## amorphous form of InGaZnO4, In atom (with a share of the trapped electrons; neighbours O at 2.13, 2.16, 2.16 and 2.37 Å; nearest metal Zn at 2.58 Å; 4.56 Å from the defect) at interstitial H (charge -1; as a hydroxyl; nearest metals Ga at 2.5 Å, Ga at 2.5 Å, Zn at 2.6 Å, Zn at 3.0 Å and In at 3.3 Å)
r2SCAN results
remark: such values missed their lab check, which had only other elements; a learned potential made the glass; it may ionize in a larger cell; metals trap two of the electrons, and in HSE06 such forms are almost never as stable as charge +1; includes a lasting rearrangement of the glass
indium-115 quadrupolar coupling C_Q: -242 MHz
EFG asymmetry parameter η: 0.83